When YMoN3 (space group P21/m, #11) is calculated with hybrid DFT (HSE06), the average distance from Y to its 6 nearest neighbors is 2.362 Å. When YLuCl2Br4 (space group C2, #5) is calculated with r2SCAN+D3(BJ), the average distance from Y to its 6 nearest neighbors is 2.743 Å and the average distance from Lu to its 6 nearest neighbors is 2.693 Å. We ran DFT (r2SCAN) on Cs2AcYTe4 (space group Imm2, #44) and found that its average distance from Y to its 6 nearest neighbors is 3.158 Å. We ran DFT (r2SCAN) on Y2Sc2Sb3Te (space group Cmmm, #65) and found that its average distance from Y to its 6 nearest neighbors is 3.033 Å. When YLuW2N6 (space group C2/c) is calculated with hybrid DFT (HSE06), the average distance from Y to its 6 nearest neighbors is 2.372 Å and the average distance from Lu to its 6 nearest neighbors is 2.374 Å. We ran hybrid DFT (HSE06) on YLu3Sc4In2N10 (space group C2, #5) and found that its average distance from Y to its 6 nearest neighbors is 2.377 Å and its average distance from Lu to its 6 nearest neighbors is 2.341 Å. We ran DFT (r2SCAN) on Mg6Y3ScCo4 (space group Cm) and found that its average distance from Y to its 6 nearest neighbors is 2.838 Å and its average distance from Sc to its 6 nearest neighbors is 2.761 Å. When Sr2YScAg2S2Se4 (space group C2/m, #12) is calculated with DFT (r2SCAN), the average distance from Y to its 6 nearest neighbors is 2.884 Å and the average distance from Sc to its 6 nearest neighbors is 2.779 Å.